{"compound": "amorphous HfO2 surface with an OH density of 6.7 nm⁻²", "system": "dimethylbis(methylcyclopentadienyl)hafnium adsorbed on a full inhibitor layer of acetylacetone (enol) (bound by Hacac + OH* → C5H7O2* + H2O; 3.3 per nm²), less one molecule per cell,, A = 1.19 nm², P = 10 Pa", "method": "transition-state theory on optB88-vdW//r2SCAN+rVV10", "remark": "not checked against measurements; one patch of a glass that a learned potential made; with estimated vibrations", "base-10 logarithm of the equilibrium fractional coverage of the intact adsorbate at 250 °C, without reactions": -6.3}